PET-OMat-S (machine-learned potential) predicts that a neutral Cr vacancy in CuAlCr4S8 (space group I-4m2) (28-atom cell, from the pure elements) has a formation energy of 3.2 eV. TPSS predicts that neutral Al_Ni in GaNi2Al (space group Fm-3m) (periodic cell with 32 atoms) has a density of states within about 0.4 eV of the Fermi level of 0.388 states/eV per atom. When AlSb (F-43m) is measured, the ionisation energy is 5.2 eV. GGA-PBE gives a wurtzite AlSb(11-20) slab (6.6 Å slab) an ionization potential of 5.0 eV. revPBE predicts that a Ba2YTaO6(110) slab (space group Fm-3m) (11.9 Å slab) has an ionization potential of 5.0 eV.